DFT results

According to HSE06 hybrid DFT, Mg₂TiGeO₆ [R3] has a calculated max. energy gap near E_F of 5.018 eV and a calculated occupied-unoccupied gap of 5.018 eV.
At the r2SCAN+rVV10 level, SnPtS₂Se₂ [P2/m] shows a directional harmonic mean hole mass ⟨1/m_h*⟩⁻¹ of 0.538 m_0.